Computed values

Compound & System & Theory & Remark & Log10 of the uptake rate on Ru(0001) over that on SiOCH (150 °C) \\
\hline
bare Ru(0001) against SiOCH (modelled by methylated amorphous SiO2 with 2.8 Si-CH3 and 1.4 OH per nm²) & initial uptake of tricarbonyl(trimethylenemethane)ruthenium after the inhibitor C6H6 (100 Pa; a layer with a one-molecule gap in each cell wherever it stays), precursor at 10 Pa & transition-state theory on rev-vdW-DF2//r2SCAN+rVV10 (no better than guessing on published processes) & this method missed its lab check on sticking probabilities; first steps on ideal surfaces, not a film's selectivity; one patch of a glass that a learned potential made; the slab may have a lower form; this approach missed its lab check on selectivity; uptake on Ru(0001) may be too high; uptake on SiOCH may be too low & 11.3 \\